According to DFT-r2SCAN, the (001) facet of KAlS2 in C2/c, no. 15 (10.1 Å film) has a theoretical bandgap of 3.73 eV.
According to r2SCAN-L, neutral La(Sc) in La2Sc2Ge2N in I4/mmm, no. 139 (35-atom cell) has a D(E) averaged from about 0.4 eV below to about 0.4 eV above EF of 0.616 states/eV per atom.
At the DFT-PBEsol level, the (100) facet of Ga2STe2 in Imm2, no. 44 (10.3 Å film) shows an E_vac − E_VBM of 5.33 eV.
At the rev-vdW-DF2 level, Ca2BiSbSe4F2 in Imma shows a mixing energy relative to CaBiSe2F and CaSbSe2F in the P4/nmm structure of 3.051 meV/atom.
According to N12, the (11-20) facet of PtNiO2 in R-3m, no. 166 (8.5 Å film) (remark: not the ground state) has a net spin moment of 0.20 μB/atom.
At the r2SCAN+D3(BJ)-ATM+SOC level, Cl(Se) in In2GaTe2Se in C2, no. 5 (1 in 5) (remark: doubtful: it includes the strain energy of another functional's geometry) shows a substitution energy E_sub of -0.45 eV.
At the DFT-PBEsol level, Pb(Sn) in hexagonal Ti3Sn (1 in 6) shows a D(E) averaged from about 0.4 eV below to about 0.4 eV above EF of 1.214 states/eV per atom.
At the MACE-MPA-0 (machine-learned potential) level, BaSrIn in F-43m, no. 216 shows a polycrystalline shear modulus in the Voigt-Reuss-Hill approximation of 3.60 GPa, an E_VRH of 9.84 GPa, an elastic stiffness coefficient c11 of 25.42 GPa, an elastic stiffness coefficient c12 of 5.61 GPa, an elastic stiffness coefficient c44 of 1.54 GPa and a Poisson's ratio from the Hill-averaged bulk and shear moduli of 0.366.
At the DFT-HSE06 level, the (010) facet of Zr2NiSi2 in C2/m, no. 12 (3.9 Å film) (remark: doubtful: it includes the strain energy of another functional's geometry) shows a surface energy of 2.40 J m-2.
At the DFT-HSE06 level, a (110) thin film of ScPt2In (about 9 Å thick) (remark: doubtful) shows an electron work function of 4.12 eV.
At the PBE0 level, ordered GaTe0.25Se0.25S0.5 in Cm, no. 8 shows a theoretical bandgap of 2.44 eV.
According to HISS, Ca4RhAu3 in R-3m has a D(E) averaged from about 0.4 eV below to about 0.4 eV above EF of 0.375 states/eV per atom.